DFT results

Q: What does rev-vdW-DF2 on r2SCAN+rVV10 geometries give for the reaction Si-O + H2 → Si-H + H-O of one molecule with one Si-O bond in porous organosilicate glass (SiCOH) with two methyl groups to three Si (modelled as Si27C18O45H54) (at one 1.62 Å bond picked as typical, with the attacked Si bonded to 3 O and 1 C, and the leaving O to 2 Si at an angle of 139° to the bond) (remark: not checked against measurements; the glass is a bond-switching model)?
A: The relative energy ΔE of the reactant complex (free gas + empty glass = 0) is -0.10 eV.

Q: What does r2SCAN+rVV10 give for the reaction Si-O + HF → Si-F + H-O of one molecule with one Si-O bond in compacted amorphous SiO<sub>2</sub> (single typical site: bond length 1.63 Å, Si under attack with 4 O neighbors, departing O with 2 Si neighbors and a bond angle of 131°) (remark: not checked against measurements; the glass is a bond-switching model)?
A: The relative energy ΔE of the reactant complex (free gas + empty glass = 0) is -0.41 eV.

Task: estimate the r2SCAN on r2SCAN+rVV10 geometries result for the reaction Si-O + NH3 → Si-NH2 + H-O of one molecule with one Si-O bond in organosilica glass (SiCOH) with equimolar CH3 and Si (model composition Si<sub>22</sub>C<sub>22</sub>O<sub>33</sub>H<sub>66</sub>) (attack on Si bonded to 3 O and 1 C, cleaving one 1.63 Å bond to O that bridges 2 Si at 140°, site chosen for low TS energy) (remark: not checked against measurements; the glass is a bond-switching model; other bonds change too).
Answer: relative energy ΔE of the reactant complex (free gas + empty glass = 0) 0.31 eV

Task: estimate the r2SCAN on r2SCAN+rVV10 geometries result for the reaction Si-CH3 + HF → Si-F + CH4 of one molecule with one Si-CH3 bond in a-SiC:H (42 at.% H, Si<sub>40</sub>C<sub>44</sub>H<sub>60</sub>) (at one 1.88 Å bond picked for a low transition state, with the attacked Si bonded to 2 C and 2 Si, and the leaving C to 3 H and 1 Si at angles of 108°, 109° and 114° to the bond) (remark: not checked against measurements; the glass is a bond-switching model).
Answer: relative energy ΔE of the reactant complex (free gas + empty glass = 0) -0.09 eV

Task: estimate the r2SCAN+rVV10 result for the reaction Si-O + HF → Si-F + H-O of one molecule with one Si-O bond in amorphous Si2N2O (at one 1.64 Å bond picked as typical, with the attacked Si bonded to 1 O and 3 N, and the leaving O to 2 Si at an angle of 114° to the bond) (remark: not checked against measurements; a learned potential made the glass).
Answer: relative energy ΔE of the reactant complex (free gas + empty glass = 0) -0.11 eV

Q: What does rev-vdW-DF2 on r2SCAN+rVV10 geometries give for the reaction Si-H + H2S → Si-SH + H2 of one molecule with one Si-H bond in non-crystalline SiCN hydrogenated to 39 at.% H (cell formula Si<sub>36</sub>N<sub>22</sub>C<sub>28</sub>H<sub>54</sub>) (at one 1.5 Å bond picked for a low product, with the attacked Si bonded to 1 H, 1 N and 2 C, and the leaving H to 1 Si) (remark: not checked against measurements; the glass is a bond-switching model)?
A: The relative energy ΔE of the reactant complex (free gas + empty glass = 0) is -0.44 eV.

Task: estimate the rev-vdW-DF2 on r2SCAN+rVV10 geometries result for the reaction P=O + H2O → P(OH)-OH of one molecule with one P=O bond in borophosphosilicate glass with three B and two P to 14 Si (modelled as Si28B6P4O75) (at one 1.45 Å bond picked for a low transition state, with the attacked P bonded to 4 O, and the double bond's O to 1 P) (remark: not checked against measurements; the glass is a bond-switching model; other bonds change too).
Answer: relative energy ΔE of the reactant complex (free gas + empty glass = 0) 0.09 eV

Task: estimate the PBE0-D3(BJ) on r2SCAN+rVV10 geometries result for the reaction Zn-O + H2O → Zn-OH + H-O of one molecule with one Zn-O bond in Zn<sub>2</sub>SiO<sub>4</sub> in non-crystalline form (one typical site with d(Zn–O) = 1.9 Å, CN(attacked Zn) = 4 O, CN(leaving O) = 1 Si + 2 Zn, angles at O = 113° and 119° to this bond) (remark: not checked against measurements; a learned potential made the glass; other bonds change too; the search is unsure in glasses with a metal; includes a lasting rearrangement of the glass).
Answer: relative energy ΔE of the reactant complex (free gas + empty glass = 0) 0.04 eV

Task: estimate the rev-vdW-DF2 on r2SCAN+rVV10 geometries result for the reaction Si-O + HF → Si-F + H-O of one molecule with one Si-O bond in amorphous SiOCN with 11% H (modelled as Si40O40N18C10H14) (at one 1.66 Å bond picked as typical, with the attacked Si bonded to 2 O, 1 N and 1 C, and the leaving O to 2 Si at an angle of 120° to the bond) (remark: not checked against measurements; the glass is a bond-switching model).
Answer: relative energy ΔE of the reactant complex (free gas + empty glass = 0) -0.42 eV

Q: What does PBE0-D3(BJ) on r2SCAN+rVV10 geometries give for the reaction P=O + HF → P(F)-OH of one molecule with one P=O bond in phosphosilicate glass with one P to eight Si (modelled as Si32P4O74) (at one 1.46 Å bond picked as typical, with the attacked P bonded to 4 O, and the double bond's O to 1 P) (remark: not checked against measurements; the glass is a bond-switching model)?
A: The relative energy ΔE of the reactant complex (free gas + empty glass = 0) is -0.54 eV.

Q: What does r2SCAN on r2SCAN+rVV10 geometries give for the reaction B-C + H2 → B-H + H-C of one molecule with one B-C bond in a-SiBCN (8 at.% H, Si<sub>28</sub>B<sub>24</sub>N<sub>54</sub>C<sub>8</sub>H<sub>10</sub> supercell) (for one typical 1.61 Å bond joining the target B (neighbors: 2 N, 1 C) to the leaving C (neighbors: 1 B, 3 Si, angles to this bond 102°, 110° and 132°)) (remark: not checked against measurements; the glass is a bond-switching model; this glass's gap and easiest reactions may be those of defects)?
A: The relative energy ΔE of the reactant complex (free gas + empty glass = 0) is -0.06 eV.

Q: What does PBE0-D3(BJ) on r2SCAN+rVV10 geometries give for the reaction Si-F + HF → Si-F + HF of one molecule with one Si-F bond in FSG dielectric (SiOF) with [F] = 7 at.% (Si<sub>36</sub>F<sub>8</sub>O<sub>68</sub>) (one typical 1.59 Å Si–F bond, bonded neighbours: 1 F and 3 O for the target Si, 1 Si for the outgoing F) (remark: not checked against measurements; the glass is a bond-switching model)?
A: The relative energy ΔE of the reactant complex (free gas + empty glass = 0) is -0.41 eV.